Simulation summary

## trigonal Zr$_{4}$In$_{2}$CO in P$\bar{3}$m1
DFT (r2SCAN) results
unscreened Drude plasma energy: 2.88 eV
smallest principal Drude plasma energy ħω_p: 2.03 eV
lowest plasmon energy ħω_pl: 14.47 eV
solar absorptance of an opaque sample: 43 %
VLT (10 nm film): 23 %
hyperbolic spectral bandwidth Δ(ħω): 0.00 eV

## rhombohedral Na$_{4}$Pm$_{3}$TbS$_{8}$ in R$\bar{3}$m
hybrid DFT (HSE06) results
remark: 4f levels left out
calculated band gap E$_{g}$: 3.1 eV